Computed values

At the HSE06 on r²SCAN geometries level, a Ga atom (bonded to 4 O; 2.91 Å from the defect) at interstitial H (charge -1; as a hydroxyl; nearest metals Ga at 2.5 Å, Ga at 2.5 Å, Ga at 2.8 Å, Ga at 2.9 Å and Ga at 3.1 Å) in Ga2O3 in the amorphous state (remark: such values missed their lab check; a learned potential made the glass; metals trap two of the electrons) shows a ⁷¹Ga NMR quadrupolar coupling parameter C_Q of -17.2 MHz.